DFT results

formula; space group; method; result
TaP4S4Cl5; P-1, triclinic; r²SCAN with spin–orbit coupling; "valence spin splitting 0.00 meV; valence spin splitting coefficient α 0.00 eV Å; conduction spin splitting 0.00 meV; conduction spin splitting coefficient α 0.00 eV Å"
Cs5AgSb2; R-3m, rhombohedral; r²SCAN with spin–orbit coupling; "valence spin splitting 0.00 meV; valence spin splitting coefficient α 0.00 eV Å; conduction spin splitting 0.00 meV; conduction spin splitting coefficient α 0.00 eV Å"
Ba4Nd2Cd3Se10; Cmc21, orthorhombic; r²SCAN+rVV10 shifted to the HSE06 gap; "refractive index at long wavelengths 2.48; electronic permittivity 6.16; refractive index at 589 nm 2.69; birefringence at long wavelengths 0.045; birefringence at 589 nm 0.064; onset of direct absorption at 1 per μm 2.47 eV"
Sc2NiIr; P4/mmm, tetragonal; DFT-r2SCAN; bulk modulus 144 GPa
ZrPd5Al4; P4/mmm, tetragonal; DFT-r2SCAN; "mean Bader basin volume (Zr) 15.3 Å³; mean Bader basin volume (Pd) 21.6 Å³; mean Bader basin volume (Al) 6.5 Å³"
Cu7Ag; Fm-3m, cubic; DFT-r2SCAN; "unscreened plasma energy of free electrons 8.69 eV; plasmonic quality −ε1/ε2 at 633 nm 1.4; sunlight absorbed by an opaque piece 19 %; daylight through a 10 nm film 41 %; mean interband ε2 from 800 to 2500 nm 1.5"
C10H10Cl2N2O8; P21/c, monoclinic; r²SCAN+rVV10 shifted to the HSE06 gap; "onset of direct absorption at 1 per μm 3.95 eV; theoretical onset above band gap 0.06 eV; onset of direct absorption at 10 per μm 4.21 eV; direct absorption at 589 nm 0.00 per μm; efficiency of an ideal solar cell 0.5 μm thick by direct absorption 0.1 %"
Pt9ZnIn2; P4/mmm; DFT-r2SCAN; theoretical band gap 0.00 eV